| compound | symmetry | functional | result |
|---|---|---|---|
| C8H9NO6 | P-1, #2 | r²SCAN+rVV10 | number of 2p electrons per nitrogen atom in filled states 3.6; mean energy of the filled nitrogen 2p states measured from the valence band edge -6.65 eV |
| KCuMnBr5 | C2/c | r²SCAN+U+rVV10 | number of 3p electrons per potassium atom in filled states 6.0; EF-referenced center of mass of the occupied K 3p partial DOS -12.60 eV; number of 3d electrons per copper atom in filled states 9.5; EF-referenced center of mass of the occupied Cu 3d partial DOS -2.22 eV; number of 3d electrons per manganese atom in filled states 5.2; EF-referenced center of mass of the occupied Mn 3d partial DOS -3.73 eV |
| Bi2Sn2Po5 | P-3m1, #164 | r²SCAN+rVV10 | number of 6p electrons per bismuth atom in filled states 2.8; EF-referenced center of mass of the occupied Bi 6p partial DOS -3.41 eV; number of 6p electrons per polonium atom in filled states 4.2; EF-referenced center of mass of the occupied Po 6p partial DOS -2.66 eV |
| Cu2YLaO2S2 | P4mm, #99 | r²SCAN | number of 3d electrons per copper atom in filled states 9.8; mean energy of the filled copper 3d states measured from the valence band edge -2.10 eV; number of 2p electrons per oxygen atom in filled states 4.8; mean energy of the filled oxygen 2p states measured from the valence band edge -3.62 eV; number of 3p electrons per sulfur atom in filled states 4.9; mean energy of the filled sulfur 3p states measured from the valence band edge -3.86 eV |
| Sn2NbTi3 | P-3m1, #164 | r²SCAN | number of 3d electrons per titanium atom in filled states 3.0; EF-referenced center of mass of the occupied Ti 3d partial DOS -1.70 eV; number of 4d electrons per niobium atom in filled states 4.5; EF-referenced center of mass of the occupied Nb 4d partial DOS -1.87 eV; number of 5s electrons per tin atom in filled states 1.3; EF-referenced center of mass of the occupied Sn 5s partial DOS -8.52 eV |
| InY2B2 | Cmmm, #65 | r²SCAN | number of 4d electrons per yttrium atom in filled states 2.0; EF-referenced center of mass of the occupied Y 4d partial DOS -2.30 eV; number of 5s electrons per indium atom in filled states 1.2; EF-referenced center of mass of the occupied In 5s partial DOS -5.65 eV; number of 5p electrons per indium atom in filled states 2.2; EF-referenced center of mass of the occupied In 5p partial DOS -2.02 eV |
| WRuIr2 | Cmcm | r²SCAN | number of 5d electrons per tungsten atom in filled states 4.8; EF-referenced center of mass of the occupied W 5d partial DOS -3.66 eV; number of 4d electrons per ruthenium atom in filled states 7.2; EF-referenced center of mass of the occupied Ru 4d partial DOS -3.27 eV; number of 5d electrons per iridium atom in filled states 7.8; EF-referenced center of mass of the occupied Ir 5d partial DOS -3.96 eV |
| SnCs | I4_1/acd, #142 | r²SCAN | number of 5p electrons per cesium atom in filled states 6.0; mean energy of the filled cesium 5p states measured from the valence band edge -9.95 eV; number of 5s electrons per tin atom in filled states 1.6; mean energy of the filled tin 5s states measured from the valence band edge -6.03 eV; number of 5p electrons per tin atom in filled states 3.0; mean energy of the filled tin 5p states measured from the valence band edge -1.23 eV |